Simulation summary

Crystal, Space group, Functional, K2O–Na2O mixing energy (P42/mnm endmembers as reference) [meV atom⁻¹]
KNaO, Cmmm, DFT-HSE06, 15.84